compound	method	remark	energy of reaction with all species adsorbed separately [eV]
CH3OH* → CH3* + OH* on W(110)	r2SCAN+rVV10//rev-vdW-DF2	not checked against measurements	-2.13